DFT results

- amorphous HfO₂ film surface with an areal OH density of 6.7/nm², HfCl4 adsorbed on a full inhibitor layer of acetylacetone (enol) (bound by Hacac + OH* → C5H7O2* + H2O; 3.3 per nm²), 1.19 nm² surface unit cell, gas-phase pressure of 10 Pa: transition-state theory on r2SCAN+rVV10 (remark: not checked against measurements; one patch of a glass that a learned potential made; the adsorbed precursor has a lower state, perhaps behind a barrier; with estimated vibrations) log10 of the equilibrium site occupancy (fraction of sites) by the intact molecule at 250 °C, neglecting reactions -8.5
- TiN(100) (clean surface), RuO4 adsorbed on a full inhibitor layer of 1-hexyne (bound by BuCCH → C6H9* + ½ H2; 5.6 per nm²), 1.78 nm² surface unit cell: optB88-vdW//r2SCAN+rVV10 (remark: not checked against measurements; it binds more strongly between the inhibitors; its electronic state is in doubt; the adsorbed precursor is ionized, so this holds only at about one per cell) molecular adsorption energy (negative if bound) -0.85 eV
- methyl-terminated amorphous SiO₂ with residual OH (2.8 Si-CH₃ and 1.4 OH per nm²), a model of SiOCH, dicarbonyl(cyclopentadienyl)cobalt adsorbed on a full inhibitor layer of acetic acid (bound by AcOH + OH* → C2H3O2* + H2O; 0.7 per nm²), 1.45 nm² surface unit cell: r2SCAN+rVV10 (remark: not checked against measurements; one patch of a glass that a learned potential made; the slab may have a lower form) molecular adsorption energy (negative if bound) -0.73 eV